Simulation summary

Q: What does r2SCAN+D3(BJ)-ATM give for tetragonal palladium tin selenide Pd5SnSe2 (I4/mmm)?
A: The calculated band gap E_g is 0.00 eV.

Task: estimate the PBEsol+DMFT result for Rh2CuAl9 (P-3m1).
Answer: calculated band gap E_g 0.00 eV

Q: What does HSE06 give for rhombohedral molybdenum tin nitride Mo2SnN (R3m)?
A: The calculated band gap E_g is 0.00 eV.

Task: estimate the WC result for cubic strontium arsenide Sr4As (Pm-3m).
Answer: calculated band gap E_g 0.00 eV

In the lab, unstrained ZrO2 (tetragonal, P42/nmc) shows a band gap of 5.8 eV.
Task: estimate the AM05 result for tetragonal zirconia (shear strain of +1.5% between the [100] and [001] directions).
Answer: calculated band gap E_g 3.99 eV

When Al0.5In0.5P (alloy, F-43m) is measured, the smallest direct gap is 2.61 eV (film, 6e+17 carriers per cm³, p-type cladding layer in laser structure, photoreflectance).
Task: estimate the PBEsol0 result for CuPt-type InAlP2.
Answer: calculated band gap E_g 2.65 eV

Q: What does r²SCAN give for monoclinic CaGe4O9 (C2)?
A: The calculated band gap E_g is 3.99 eV.

Q: What does HSE06 give for trigonal potassium barium bismuth iodide KBaBiI6 (P312)?
A: The calculated band gap E_g is 3.75 eV.

Measurements on unstrained La2O3 (P-3m1) find a band gap of 6.0 eV (indirect, approximate).
Q: What does mTASK give for hexagonal lanthanum oxide (P-3m1) ((10-10) biaxial strain, ε = +2.4%)?
A: The calculated band gap E_g is 5.52 eV.

Task: estimate the HISS+SOC result for rhombohedral cesium zinc phosphide Cs4ZnP2 (R-3m) ((0001) biaxial strain, ε = -0.8%).
Answer: calculated band gap E_g 1.75 eV

Task: estimate the PBEsol+D3(BJ) result for Ga3AlPAs3 (Amm2) (+1.5% biaxial strain in the (001) plane).
Answer: calculated band gap E_g 0.84 eV

Experiment gives unstrained TiAl3 (phase not stated) a band gap of 0 eV (metallic, no gap).
Task: estimate the HSEsol result for L12 titanium trialuminide (Pm-3m) (shear strain of +3% between the [110] and [001] directions).
Answer: calculated band gap E_g 0.00 eV